strontium calcium hafnium oxide SrCaHf2O6 [R3] by r2SCAN meta-GGA -> ion-clamped dielectric constant (r²SCAN) 4.04
TlInI2 [Amm2] by r2SCAN meta-GGA -> ion-clamped dielectric constant (r²SCAN) 7.52
strontium indium selenide SrIn2Se4 [I422] by r2SCAN meta-GGA -> ion-clamped dielectric constant (r²SCAN) 6.19
strontium lutetium oxide Sr3Lu8O15 [Cm] by r2SCAN meta-GGA -> ion-clamped dielectric constant (r²SCAN) 4.00
radium gallium niobium oxide Ra2GaNbO6 [Fm-3m] by r2SCAN meta-GGA -> ion-clamped dielectric constant (r²SCAN) 4.82
radium gallium tantalum oxide Ra2GaTaO6 [Fm-3m] by r2SCAN meta-GGA -> ion-clamped dielectric constant (r²SCAN) 4.60
lithium palladium platinum oxide Li2Pd2PtO7 [C2/m] by r2SCAN meta-GGA -> ion-clamped dielectric constant (r²SCAN) 6.84
Ca4Se3Cl2 [C2/m] by r2SCAN meta-GGA -> ion-clamped dielectric constant (r²SCAN) 3.92
bismuth gallium oxide BiGaO3 [Cm] by r2SCAN meta-GGA -> ion-clamped dielectric constant (r²SCAN) 5.17
lithium actinium sulfide LiAcS2 [R-3m] by r2SCAN meta-GGA -> ion-clamped dielectric constant (r²SCAN) 5.03
sodium barium arsenide NaBaAs [P-62m] by r2SCAN meta-GGA -> ion-clamped dielectric constant (r²SCAN) 7.77
CaCd(CO3)2 [R32] by r2SCAN meta-GGA -> ion-clamped dielectric constant (r²SCAN) 2.84
BeCO3 [Pma2] by r2SCAN meta-GGA -> ion-clamped dielectric constant (r²SCAN) 2.39
Al2(HPO4)(H2PO4)(PO4) [P1] by r2SCAN meta-GGA -> ion-clamped dielectric constant (r²SCAN) 2.11
cesium strontium iodide CsSrI3 [Cmcm] by r2SCAN meta-GGA -> ion-clamped dielectric constant (r²SCAN) 3.23
B3O4F [Fdd2] by r2SCAN meta-GGA -> ion-clamped dielectric constant (r²SCAN) 2.00
lithium gold oxide Li3AuO3 [C2/m] by r2SCAN meta-GGA -> ion-clamped dielectric constant (r²SCAN) 3.95
rubidium scandium fluoride RbScF4 [P4/mbm] by r2SCAN meta-GGA -> ion-clamped dielectric constant (r²SCAN) 2.17
Ra2BaI6 [I4/mmm] by r2SCAN meta-GGA -> ion-clamped dielectric constant (r²SCAN) 3.51
barium strontium chloride BaSr2Cl6 [P-3m1] by r2SCAN meta-GGA -> ion-clamped dielectric constant (r²SCAN) 2.80
magnesium zirconium fluoride MgZrF6 [P42/m] by r2SCAN meta-GGA -> ion-clamped dielectric constant (r²SCAN) 2.45
gold iodide AuI [P42/ncm] by r2SCAN meta-GGA -> ion-clamped dielectric constant (r²SCAN) 6.58
AgBiOS [P4/nmm] by r2SCAN meta-GGA -> ion-clamped dielectric constant (r²SCAN) 9.58
lithium titanium oxide Li2TiO3 [C2/m] by r2SCAN meta-GGA -> ion-clamped dielectric constant (r²SCAN) 4.38
calcium beryllium nitride Ca2BeN2 [C2/m] by r2SCAN meta-GGA -> ion-clamped dielectric constant (r²SCAN) 5.20
rubidium strontium yttrium fluoride RbSrYF6 [P-6] by r2SCAN meta-GGA -> ion-clamped dielectric constant (r²SCAN) 2.35
lutetium cadmium niobium oxide LuCd2NbO6 [R3] by r2SCAN meta-GGA -> ion-clamped dielectric constant (r²SCAN) 4.63
cesium actinium fluoride CsAcF4 [R-3m] by r2SCAN meta-GGA -> ion-clamped dielectric constant (r²SCAN) 2.23
LiSi2BO6 [I-4] by r2SCAN meta-GGA -> ion-clamped dielectric constant (r²SCAN) 2.53
Cs2Sn2O3 [I213] by r2SCAN meta-GGA -> ion-clamped dielectric constant (r²SCAN) 4.27
Y2B4O8(C2O4) [P-1] by r2SCAN meta-GGA -> ion-clamped dielectric constant (r²SCAN) 2.76
rubidium calcium chloride RbCaCl3 [R-3c] by r2SCAN meta-GGA -> ion-clamped dielectric constant (r²SCAN) 2.56